Simulation summary

[vdW-DF] Cu2CdHfS4 (Fmm2): calculated energy band gap = 1.26 eV
[DFT (PBEsol)] CaPdIn2 (Cmcm): lowest zone-center optical phonon frequency (negative if imaginary) = 73.31 cm^-1
[r2SCAN meta-GGA] ordered BeAl0.5Ga0.5SiN3 (P1): K0 = 221 GPa
[r2SCAN meta-GGA] K2Mg2Si2O7 (P-31m): volume = 11.3 A^3/atom